Computed values

Task: estimate the r2SCAN+rVV10 result for the reaction Ge-Se + HF → Ge-F + H-Se of one molecule with one Ge-Se bond in amorphous GeSe2 (at one 2.44 Å bond picked for a low transition state, with the attacked Ge bonded to 2 Se, and the leaving Se to 2 Ge at an angle of 94° to the bond, before the molecule comes) (remark: a learned potential made the glass).
Answer: Bader charge on Ge at the site of attack 0.70 e and atoms-in-molecules (AIM) net charge of the leaving selenium -0.53 e